DFT results

Q: What does BEEF-vdW give for VTe$_{2}$ (vanadium(IV) telluride) [P$\bar{3}$m1] (remark: doubtful: it relaxed to a cell whose proportions differ from the given one's by over 8%)?
A: The density of states within about 0.2 eV of the Fermi energy is 0.816 states/eV per atom, the Fermi velocity averaged over the Fermi surface is 1.687 10⁵ m/s, the spin polarization near E$_{F}$ is 73.94 % and the highest spin magnetic moment among all atomic sites is 1.373 μ_B.

Task: estimate the GGA-PBEsol result for NbCo$_{2}$Cu [Fm$\bar{3}$m] (+1.5% biaxial (001) strain at constant perpendicular cell length) (remark: without LO-TO splitting).
Answer: highest-frequency Γ mode without LO–TO splitting 237 cm⁻¹

Task: estimate the HSE result for D022 tantalum trialuminide [I4/mmm] (+2% biaxial (001) strain at constant perpendicular cell length) (remark: without LO-TO splitting).
Answer: highest-frequency Γ mode without LO–TO splitting 335 cm⁻¹

Q: What does r²SCANh give for Ga3AlBP5 [R3m] (-0.75% uniaxial strain along [11-20])?
A: The V/N is 18.5 Å³/atom.

Task: estimate the GW (G0W0 from HSE06) result for ordered Sn$_{0.125}$Si$_{0.875}$ [Cm] (under biaxial strain of +0.8% in the (001) plane).
Answer: calculated E$_{g}$^dir 1.199 eV

Task: estimate the HSE result for Ti$_{4}$Ta$_{4}$CrMo [P$\bar{1}$] (-3.6% biaxial (001) strain at constant perpendicular cell length).
Answer: calculated energy gap 0.00 eV

Q: What does HSE give for AlAu [P$\bar{6}$m2] (3/3 SL)?
A: The calculated energy gap is 0.00 eV.
In experiments on AlAu (phase not stated), the band gap is 0 eV (metallic, no gap).

Q: What does HSE give for ZrTaSi$_{2}$ [P2$_{1}$/m] (remark: without LO-TO splitting)?
A: The highest-frequency Γ mode without LO–TO splitting is 431 cm⁻¹.

Q: What does revM11 give for Cs$_{2}$Te (dicesium telluride) [Fm$\bar{3}$m]?
A: The calculated energy gap is 5.46 eV.
As measured, Cs2Te (Pnma) has a band gap of 3.3 eV.

Q: What does GGA-PBEsol give for Sc$_{4}$SnO$_{8}$ [C2/m] (in the Ga$_{4}$SnO$_{8}$ lattice)?
A: The lowest optical-branch frequency at the BZ center (negative for an imaginary mode) is 111.9 cm⁻¹, the ε$_{∞}$ (isotropic average) is 4.460 and the directionally averaged long-wavelength refractive index is 2.112.

Task: estimate the AM05 result for LiLaNBr [R3m].
Answer: ΔH$_{f}$ -1.50 eV/atom

Task: estimate the HSE result for Pd2B [Pnnm] (+2% uniaxial strain along [001], other dimensions held).
Answer: calculated energy gap 0.00 eV